First-principles data

PBEsol run on monoclinic lithium nitride hydride (Li4NH) (C2/c), O(N) center, sublattice concentration 1/4 (remark: doubtful: it relaxed to a cell whose proportions differ from the given one's by over 8%) finished: substitution energy E_sub = -2.5 eV
r2SCAN+rVV10 run on orthorhombic Ba3HfTi2O9 (Pmm2), K(Ba) center (site 1 of 2), sublattice concentration 1/6 finished: substitution energy E_sub = 4.7 eV